The reaction Si-O + H2O → Si-OH + H-O of one molecule with one Si-O bond in a-SiO_x with x = 1.5 (simulation cell: Si₄₄O₆₆) (single typical site: bond length 1.63 Å, Si under attack with 4 O neighbors, departing O with 2 Si neighbors and a bond angle of 156°) was studied in r²SCAN+rVV10 (remark: this method missed its lab check on reaction energies; the glass is a bond-switching model), where its product-state energy with the free molecule plus empty glass as the zero of energy (negative = more stable) equals 0.39 eV.
Within optB88-vdW//rev-vdW-DF2, C₂H₅* → CH₃CH* + H* on C49 TiSi₂(021) (Si-terminated, a < c < b setting) (remark: not checked against measurements) is found to have a reaction energy relative to isolated adsorbed species, without coadsorbate interactions of 0.47 eV.
Within RPBE//rev-vdW-DF2, hydrogen transfer from adsorbed SiH₂N(C(CH₃)(NCH₃))(CH₃) to the Ni/Si-terminated NiSi(111) surface leaving adsorbed SiHN(C(CH₃)(NCH₃))(CH₃) (remark: not checked against measurements; the surface itself rearranges) is found to have a reaction energy relative to isolated adsorbed species, without coadsorbate interactions of -0.35 eV.
The reaction HfCp(OMe)3 → Hf(C5H5)(OMe)2* + OMe* (HfCp(OMe)3 = (cyclopentadienyl)trimethoxohafnium) on OH-terminated amorphous HfO₂ (6.7 OH nm⁻²) (1.19 nm² of surface per supercell) was studied in rev-vdW-DF2//r²SCAN+rVV10 (remark: not checked against measurements; one patch of a glass that a learned potential made), where its reaction energy before product desorption, relative to the separated reactants equals -1.88 eV.
the reaction SiN(C(CH3)(NCH3))(CH3)* → Me-amd* + Si* on Ru(0001) (Me-amd: N,N'-dimethylacetamidinate) was studied in optB88-vdW//rev-vdW-DF2 (remark: not checked against measurements), where its reaction energy relative to isolated adsorbed species, without coadsorbate interactions equals -0.24 eV.
cyclo[CCHCH(O)CHCHCH]* → cyclo[CCCH(O)CHCHCH]* + H* on Mo(110) was studied in r²SCAN+rVV10//rev-vdW-DF2 (remark: not checked against measurements), where its reaction energy relative to isolated adsorbed species, without coadsorbate interactions equals -0.18 eV.
Within RPBE//rev-vdW-DF2, the elementary step cyclo[CCHCH(O)CHCHCH]* + O* -> cyclo[CCH(O)CHCCHCH]* + OH* on the W(110) surface (remark: not checked against measurements) is found to have a reaction energy relative to isolated adsorbed species, without coadsorbate interactions of 1.52 eV.
the reaction Ta(N(CH3)2)5(NH)* → Ta(N(CH3)2)5* + NH* on N-terminated ε-TaN(10-11) was studied in rev-vdW-DF2 (remark: this method puts whole depositions too far uphill), where its reaction energy relative to isolated adsorbed species, without coadsorbate interactions equals -0.66 eV.
The reaction [C4H12NSi]* + Ru(C6H6)(chd) → [C4H12NSi]Ru(C6H6)* + chd (Ru(C6H6)(chd) = (benzene)(1,3-cyclohexadiene)ruthenium) at a full inhibitor layer of bis(dimethylamino)dimethylsilane (bound by SiMe2(NMe2)2 + H* → SiC4H12N* + C2H7N; 2.1 per nm²), less one molecule per cell, on OH-terminated amorphous SiO₂ (4.1 OH nm⁻²) (1.45 nm² of surface per supercell) was studied in r²SCAN+rVV10 (remark: not checked against measurements; one patch of a glass that a learned potential made; the reference layer relaxed to a lower form; the slab has a lower form), where its reaction energy to the fully separated products, referenced to the separated reactants equals 2.27 eV.
Within r²SCAN+rVV10, the reaction Ru(tmm)(CO)3 → Ru(tmm)(CO)2* + CO (Ru(tmm)(CO)3 = tricarbonyl(trimethylenemethane)ruthenium) at a full inhibitor layer of butanethiol (bound by BuSH + OH* → C4H9S* + H2O; 5.2 per nm²), less one molecule per cell, on OH-terminated amorphous InGaZnO₄ (6.9 OH nm⁻²) (1.16 nm² of surface per supercell) (remark: not checked against measurements; one patch of a glass that a learned potential made; the slab has a lower form) is found to have a reaction energy before product desorption, relative to the separated reactants of 2.45 eV and a reaction energy to the fully separated products, referenced to the separated reactants of 2.46 eV.
Within optB88-vdW//r²SCAN+rVV10, the reaction [C2H5S]* + MoO2Cl2 → Cl* + [C2H5S]MoO2Cl at a full inhibitor layer of ethanethiol (bound by EtSH → C2H5S* + ½ H2; 5.0 per nm²) on pristine TiN(100) (1.78 nm² of surface per supercell) (remark: not checked against measurements; other bonds change too) is found to have a reaction energy to the fully separated products, referenced to the separated reactants of 0.08 eV.
decomposition of adsorbed Al(CH₂CHCH₂)I to adsorbed AlI and adsorbed CH₂CHCH₂ on Al/Co-terminated CoAl(110) was studied in r²SCAN+rVV10//rev-vdW-DF2 (remark: this method puts whole depositions too far uphill; the slab's lower magnetic state isn't used), where its reaction energy relative to isolated adsorbed species, without coadsorbate interactions equals -0.12 eV.
Within optB88-vdW//rev-vdW-DF2, RuH(PF₃)₃(a) → Ru(PF₃)₃(a) + H(a) on the (110) face of CsCl-prototype RuSi terminated by both Ru and Si (remark: this method puts whole depositions too far uphill) is found to have a reaction energy relative to isolated adsorbed species, without coadsorbate interactions of 0.12 eV.
scission of surface-bound CCHC into surface-bound CHC and a carbon adatom on Rh(111) was studied in RPBE//rev-vdW-DF2 (remark: not checked against measurements), where its reaction energy relative to isolated adsorbed species, without coadsorbate interactions equals 0.07 eV.
The reaction H* + H* → H2(g) (recombinative desorption) at neighbouring atoms of two dimers in one row (Ge-H and Ge-H) on H-covered Si(001)-2×1, with its top two layers of Ge (2.36 nm² cell) was studied in r²SCAN+rVV10 (remark: not checked against measurements), where its reaction energy ΔE_r to the isolated products equals 1.72 eV, its ΔE_rxn (adsorbed products, before desorption) equals 1.68 eV and its ΔE_des of the gaseous product equals 0.04 eV.
Within ωB97M-V//r²SCAN+rVV10 with a CCSD(T) cluster correction, the reaction Si-H* + Si2H6 → Si-SiH3* + SiH4 on H-terminated Si(110) (one H per top-layer Si atom) (1.25 nm² of surface per supercell) (remark: not checked against measurements) is found to have a reaction energy before product desorption, relative to the separated reactants of -0.45 eV, a reaction energy to the fully separated products, referenced to the separated reactants of -0.26 eV and a gaseous product desorption energy of 0.19 eV.
Within rev-vdW-DF2, the reaction SiFN(CH3)2* → SiN(CH3)2* + F* on Si-terminated Mo3Si(110) (remark: not checked against measurements) is found to have a reaction energy relative to isolated adsorbed species, without coadsorbate interactions of 0.38 eV.
Within r²SCAN+rVV10//rev-vdW-DF2, *HCHO → *HCO + *H on CH*-precovered Ir(111), 3.9 CH* nm⁻² (slab area 1.03 × 10⁻¹⁴ cm² per cell) (remark: not checked against measurements) is found to have a reaction energy relative to isolated adsorbed species, without coadsorbate interactions of -0.67 eV.
Within optB88-vdW//rev-vdW-DF2, the TaCl₅* + Al* -> TaCl₄* + AlCl* step on the Al-terminated Al₃Ta(110) slab (remark: this method puts whole depositions too far uphill; the program warned about an electronic state) is found to have a reaction energy relative to isolated adsorbed species, without coadsorbate interactions of -0.67 eV.
The reaction O-H* + Hf(NMe2)4 → O-Hf(NMe2)3* + HNMe2 (Hf(NMe2)4 = tetrakis(dimethylamido)hafnium) at a full inhibitor layer of bis(dimethylamino)dimethylsilane (bound by SiMe2(NMe2)2 + H* → SiC4H12N* + C2H7N; 1.8 per nm²), less one molecule per cell, on OH-terminated amorphous Al₂O₃ (7.2 OH nm⁻²) (1.11 nm² of surface per supercell) was studied in rev-vdW-DF2//r²SCAN+rVV10 (remark: not checked against measurements; one patch of a glass that a learned potential made; other bonds change too; the slab has a lower form), where its reaction energy before product desorption, relative to the separated reactants equals -2.99 eV and its reaction energy to the fully separated products, referenced to the separated reactants equals -1.47 eV.
Within RPBE//r²SCAN+rVV10, the etch step *AlH + *H → AlH2(g) (the Al is an adatom, and takes H from the terrace) on Al(111) with 3.6 H/nm² on the terrace (periodic surface cell, 1.10 nm² in area) (remark: not checked against measurements; the open-shell product is less sure) is found to have an overall reaction energy to the desorbed products of 1.23 eV and an energy change on desorption of the gaseous product of 1.96 eV.
Within optB88-vdW//r²SCAN+rVV10, the reaction aniline → C6H6N* + H* (by C-H scission) on bare Pt(111) slab (1.07 nm² of surface per supercell) (remark: not checked against measurements; its electronic state is in doubt) is found to have an energy change from isolated reactants to adsorbed products, surface annealed of -0.99 eV.
Within RPBE//rev-vdW-DF2, the transfer of a single iodine atom from adsorbed Al(CH₃CH(CH₃)O)I2 to the aluminum-terminated Al₃Ti(110) surface leaving adsorbed Al(CH₃CH(CH₃)O)I (remark: this method puts whole depositions too far uphill) is found to have a reaction energy relative to isolated adsorbed species, without coadsorbate interactions of -0.01 eV.
the reaction Al(CH3CH(CH2)CH3)2(Me-amd)* → Al(CH3CH(CH2)CH3)(Me-amd)* + CH3CH(CH2)CH3* on Al-terminated θ-CuAl2(001) (Me-amd: N,N'-dimethylacetamidinate) was studied in RPBE//rev-vdW-DF2 (remark: this method puts whole depositions too far uphill), where its reaction energy relative to isolated adsorbed species, without coadsorbate interactions equals -0.27 eV.